DFT results

- NiSi, film, in (001) orientation,, about 9 Å thick, with Ir for the outermost Ni: DFT-r2SCAN calculated bandgap energy 0.0 eV
- In5NP3As [Imm2, orthorhombic], (010) surface plane, 6.1 Å film: DFT-r2SCAN calculated bandgap energy 0.3 eV
- FeB-type TiSi, (001) surface plane, 5.0 Å film: BLYP calculated bandgap energy 0.0 eV [experiment: bulk TiSi (Pnma): band gap = 0 eV (metallic, no gap)]
- CoPdGe [P4/nmm]: optB88-vdW calculated bandgap energy 0.0 eV